At the LC-ωPBE-D3(BJ)/SMD//B3LYP-D4 level, aqueous scission of the Si-Si bond in SiHF-Si by F⁻ together with NH4⁺ on the edge of a 10-atom silicon cage terminated with H, a cluster model of Si (100) (3 further explicit waters, etchant at 1 mol/L, its parts already together, associative path) (remark: this method missed its lab check; the change with temperature is unreliable; B3LYP-D4 and ωB97M-V disagree, so the saddle may be misplaced) shows a common logarithm of the transition-state theory (TST) rate per bond per second with 1 molar pre-associated etchant at 80 °C of -0.4.